DFT results

rock salt AlN with Ca on 4.17% of the cation sites and Sn on 4.17% of the cation sites, stress-free, one quasi-random Al44Ca2Sn2N48 cell; r2SCAN+rVV10; mean Bader charge of Al: 2.54 e; mean Bader charge of Sn: 2.28 e; mean Bader charge of Ca: 1.37 e; mean Bader charge of N: -2.48 e
tetragonal (P42/nmc) Hf0.5Zr0.5O2 with Al on 3.12% of the cation sites, Gd on 3.12% of the cation sites and compensating vacancies on 1.56% of the O sites, stress-free, one quasi-random Hf15Zr15AlGdO63 cell; r2SCAN+rVV10; mean Bader charge of Al: 2.59 e; mean Bader charge of Hf: 2.73 e; mean Bader charge of Zr: 2.69 e; mean Bader charge of Gd: 2.22 e; mean Bader charge of O: -1.37 e